First-principles data

hydroxylated (-111) surface of monoclinic HfO2 with 2.3 terminal OH/nm² and 2.3 bridging OH/nm², band of the O-H stretch of hydrogen-bonded OH bonded to two Hf (the higher in wavenumber of 2 such; one mode per cell) at the reacting site after the step O-H* + MoO2Cl2 → O-MoO2Cl* + HCl, 1.3 nm² cell
functional: GGA-PBEsol
remark: such values missed their lab check in r2SCAN+rVV10; the product may have lower forms
harmonic wavenumber: 3495 cm-1

interstitial O in amorphous In-Ga-Zn oxide (In:Ga:Zn = 1:3:6), at a site where it rests at charge 0 as a peroxide ion, with O bonded to Ga at 1.93 Å, Ga at 1.95 Å, and O bonded to Zn at 1.97 Å, Zn at 2.05 Å
functional: DD-PBE0
remark: a learned potential made the glass; not checked against measurements, and a related check on crystals missed; a single hole may be bound too weakly; one site in one model; includes a lasting rearrangement of the glass
transition level below conduction band (0/-1): 1.59 eV
transition level below conduction band (-1/-2): 1.77 eV
transition level above valence band (0/-1): 2.35 eV
transition level above valence band (-1/-2): 2.17 eV

am-In2O3, In atom (bonded to 5 O; 3.94 Å from the defect) at interstitial H (charge -1; as a hydroxyl; nearest metals In at 2.5 Å, In at 2.5 Å, In at 2.6 Å, In at 2.8 Å and In at 2.8 Å)
functional: r²SCAN
remark: not checked against measurements; a learned potential made the glass; it may ionize in a larger cell; metals trap two of the electrons, and in HSE06 such forms are almost never as stable as charge +1; includes a lasting rearrangement of the glass; without the cell's charged background, about 0.2 eV higher per unit of positive charge; with the core hole its sign may differ
initial-state In 1s binding-energy shift (relative to its element's mean in the defect-free film): 0.01 eV
initial-state In 1s binding-energy shift (relative to the same atom without the defect): 0.05 eV

gaseous Zn(C2H5)(CH3O)
functional: ωB97X-D3(BJ)
dipole moment: 1.65 D

polar orthorhombic Hf0.5Zr0.5O2 whose cation sites are 3.12% Al and 3.12% Y, with 1.56% of the O sites vacant to compensate, stress-free, one quasi-random Hf15Zr15AlYO63 cell, uniform polarization reversal with the polar and spacer layers swapping roles
functional: HSE06 on r2SCAN+rVV10 geometries
remark: not checked against measurements; may be too low, as this method's own top may lie elsewhere; another path to the same state is lower
switching barrier: 37.6 meV per formula unit

amorphous InGaZnO4, In atom (bonded to 5 O; to 6 O without the defect; 3.93 Å from the defect) at interstitial H (charge -1; as H on metal; nearest metals Ga at 1.6 Å, Zn at 1.8 Å, Ga at 2.9 Å, In at 3.0 Å and Ga at 3.2 Å)
functional: LAK on r2SCAN geometries
remark: such values missed their lab check, which had only other elements; a learned potential made the glass; usually not the lowest form at this charge
quadrupole coupling C_Q of ¹¹⁵In: -191 MHz

dissociation of adsorbed CH3CH2CH2CH into adsorbed CH3CH2CH2C and H on Rh(111)
functional: r2SCAN+rVV10//rev-vdW-DF2
remark: the same calculation in rev-vdW-DF2 missed its lab check; the slab's lower magnetic state isn't used
activation barrier from the adsorbed reactant: 0.02 eV

bare (100) face of TiN, reaction SiMe2(nBu)(NMe2) → C8H20NSi* + H* (by C-H scission, on the surface's metal atoms; SiMe2(nBu)(NMe2) = butyl(dimethylamino)dimethylsilane), 1.16 nm² cell, gas at 10 Pa
functional: transition-state theory on rev-vdW-DF2//r2SCAN+rVV10
remark: this method missed its lab check on sticking probabilities; assumes that the H is carried off; crowded by its periodic images
log10 of the net rate per site in s⁻¹, ignoring competing reactions (150 °C): -6.5
log10 of the net rate per site in s⁻¹, ignoring competing reactions (250 °C): -6.0
log10 of the net rate per site in s⁻¹, ignoring competing reactions (350 °C): -5.7
log10 of the net rate per site in s⁻¹, ignoring competing reactions (450 °C): -5.4